First-principles data

crystal, case, method, remark, activation energy in the easiest direction minus the bulk's [eV], "activation energy in the easiest direction minus the bulk's, plus the segregation energy [eV]"
P interface diffusion at the Cu(111) ∥ β-Si₃N₄(0001) CSL interface, "9:1 heterointerface supercell, azimuthal angle 0°, misfit strain of -0.3% and -0.3% accommodated in Si₃N₄", r2SCAN, this method missed its lab check; an idealized interface; may depend on the cell's width, 0.10, -0.43